Simulation summary

CoRuSi2Zr2 in C2/m, monoclinic by DFT-LDA (remark: doubtful: it includes the strain energy of another functional's geometry) → mixing energy relative to ZrCoSi and ZrRuSi in the Cmcm structure -9.821 meV/atom